Computed values

Crystal, Case, Functional, Remark, Mean NN distance d_NN of Se [Å], Shortest bond length around Se [Å], Maximum nearest-neighbor (NN) distance d_max of Se [Å], off-centre displacement of selenium [Å], avg. NN bond length of the replaced host atom (undoped) [Å], Average relative change in lattice parameter for an unconstrained cell [%]
4H-SiC (space group P6₃mc) in which Se replaces 2.78% of the Si atoms (1.3×10²¹ cm⁻³), "periodic array of neutral dopants, site beside 4 C (quasi-cubic), at the undoped r2SCAN lattice, site symmetry 3m", r2SCAN meta-GGA, "not checked against measurements; another form is close in energy, and other methods may prefer it", 2.088, 2.087, 2.089, 0.01, 1.885, 0.410